DFT results

Crystal	Symmetry	Method	min. optical phonon freq. at Γ (imag. as negative) [1/cm]
PtCuAl	Imma	MACE-MPA-0 (machine-learned potential)	-93.14
WBaPO6	P312	N12	84.84